| formula | symmetry | case | method | result |
|---|---|---|---|---|
| Zn2BePbTe4 | P3m1, #156 | - | HSE12 | effective mass of electrons 0.74 m₀ |
| Sn4Ir5Hf | P4/mmm, #123 | on the lattice of HfIr5Al4 | vdW-DF-C09 | density of electronic states g(E) within roughly 0.2 eV on either side of the Fermi level 0.790 states/eV per atom |
| Ir2Ni | P-3m1 | +1.5% biaxial strain in the (11-20) plane | PBEsol | density of electronic states g(E) within roughly 0.2 eV on either side of the Fermi level 1.369 states/eV per atom; mean magnitude of the group velocity on the Fermi surface 3.732 10⁵ m/s; ΔE vs. the undeformed cell 11.66 meV/atom; mean biaxial stress (tension positive) 9.361 GPa |
| Al3ZnNb2 | R-3m, #166 | - | HSE06 | density of electronic states g(E) within roughly 0.2 eV on either side of the Fermi level 0.233 states/eV per atom; G_VRH 115.0 GPa; Hill-averaged Young's modulus 276.0 GPa; C11 300.6 GPa; C12 76.99 GPa; C13 74.77 GPa |
| Ni3Pt3GeSi5 | P4mm, #99 | - | optB86b-vdW | cell volume per atom 14 A^3/atom |
| InSbS | C2/m, #12 | - | rev-vdW-DF2 | enthalpy of formation -0.4 eV per atom |
| InFe2Si | P4/mmm, #123 | spins alternating (100) planes | HSE06 | density of electronic states g(E) within roughly 0.4 eV on either side of the Fermi level 0.323 states/eV per atom; maximum local spin moment 2.092 Bohr magnetons |
| SnAl2Mn | P63/mmc, #194 | - | MACE-MPA-0 (machine-learned potential) | cell volume per atom 17 A^3/atom |